compound, system, functional, remark, result
the reaction CH3OH* → CH3* + OH* on Rh(111) precovered with 3.0 CH2CHCH2 per nm², 1.01 nm² cell, r2SCAN+rVV10//rev-vdW-DF2, "the same calculation in rev-vdW-DF2 missed its lab check on clean surfaces' barriers; a lower path, on which other bonds change too, may exist; the slab's lower magnetic state isn't used", activation barrier relative to the adsorbed reactant 1.98 eV; transition-state energy relative to the separately adsorbed products 2.34 eV; ETS relative to the gas-phase reactant 1.40 eV
the reaction CH3C(O)2CHC(C)O* → CH3C(O)O* + CHC(C)O* on Ir(100), -, RPBE//rev-vdW-DF2, -, activation barrier relative to the adsorbed reactant 0.70 eV
reaction Co(acac)2* → Co(CH3C(O)CHC(CH2)O)(acac)* + H* on Si-terminated CoSi2(111) precovered with 5.4 Cl per nm², "1.49 nm² cell, acac: acetylacetonate", RPBE//rev-vdW-DF2, -, activation barrier relative to the adsorbed reactant 1.26 eV; ETS relative to the gas-phase reactant 1.32 eV
Ru(PF₃)₅* → Ru(PF₃)₄* + PF₃* on Ru(0001) precovered with 5.0 O atoms/nm², slab cell with a surface area of 1.59 nm², RPBE//rev-vdW-DF2, "the barrier may be too high, as the path starts above the reactants' lowest state; further bonds break past the saddle; the reactant is unbound in this method, so this means little", activation barrier relative to the adsorbed reactant 3.24 eV
CH₃CHCH₂* → CH₃CCH₂* + H* on the Al-terminated NiAl(100) surface, -, rev-vdW-DF2, this method missed its lab check, activation barrier relative to the adsorbed reactant 1.14 eV; ETS relative to the gas-phase reactant -0.57 eV
the reaction CH3CH2I* → C2H5* + I* on Mo(110) precovered with 3.6 PF3 per nm², 1.12 nm² cell, optB88-vdW//rev-vdW-DF2, the same calculation in rev-vdW-DF2 missed its lab check on clean surfaces' barriers; further bonds break past the saddle, "activation barrier relative to the adsorbed reactant 0.15 eV; transition-state energy relative to the separately adsorbed products 2.05 eV; ETS(covered) − ETS(clean), both relative to the gas phase -0.53 eV"
"adsorbed CH₃I → adsorbed CH₃ + adsorbed I on η2-CuAl(001) with Al/Cu termination, lattice axes labelled so that b < c < a", -, rev-vdW-DF2, this method missed its lab check, activation barrier relative to the adsorbed reactant 0.45 eV; ETS relative to the gas-phase reactant -0.15 eV
the reaction Ru(Cp)* → Ru(cyclo[CCHCHCHCH])* + H* on Al/Ru-terminated RuAl(110), -, RPBE//rev-vdW-DF2, -, activation barrier relative to the adsorbed reactant 1.21 eV